| compound | case | functional | bond order (Wiberg) of Ti with the ligand's alcohol O | WBI_min(Ti–O_carboxyl) | highest WBI among the bonds from Ti to the ligand's carboxyl O atoms | Ti-OH bond order (Wiberg) | lowest Wiberg index between titanium and an aqua ligand | largest Wiberg index between titanium and any aqua ligand |
|---|---|---|---|---|---|---|---|---|
| aqueous [Ti(C6H6O7)(OH)(H2O)2]⁺ | distorted octahedral, singlet, ligand bound by 1 alcohol O and 2 carboxyl O, protonated at carboxyl O ×2; ligand, in any protonation state: citrate | ωB97M-V/SMD//B3LYP-D4 with no outer waters | 1.03 | 0.27 | 0.59 | 1.15 | 0.34 | 0.38 |